First-principles data

When a surface Zn atom (bonded to 3 O, and to N of the adsorbate; 1.4 Å below the adsorbate-free surface's top heavy atom; one of 2 alike) beside intact adsorbed N2H4 on hydroxyl-covered wurtzite-type ZnO(0001) bearing 5.6 bridge-bonded OH groups per square nanometer (0.92 nm⁻² coverage) is calculated with PBEsol ΔSCF on r2SCAN+rVV10 geometries (remark: the slab has an unscreened polarization field; the slab's own field lowers the top's lines by roughly 0.2 eV against the substrate's; a bond of the surface opens), the ΔE_B(Zn 2p3/2) relative to the substrate line is 0.37 eV.
We ran r2SCAN ΔSCF on r2SCAN+rVV10 geometries on a Zn atom (bonded to 2 Ge of the surface) of the adsorbed product of the step ZnEt* → Zn* + Et* (earlier: ZnEt2 dissociates at its bond to Et) on bare (100)-oriented germanium surface with asymmetric dimers in a primitive (2×2) pattern (0.78 nm⁻² coverage) (remark: not checked against measurements; the product may have lower forms) and found that its core-level Zn 2p3/2 binding-energy shift relative to Zn bonded to 2 C in gaseous ZnEt2 is -1.42 eV, its initial-state part of the Zn 2p3/2 shift (relative to Zn bonded to 2 C in gaseous ZnEt2) is 1.09 eV and its final-state (screening) part of the Zn 2p3/2 shift (relative to Zn bonded to 2 C in gaseous ZnEt2) is -2.51 eV.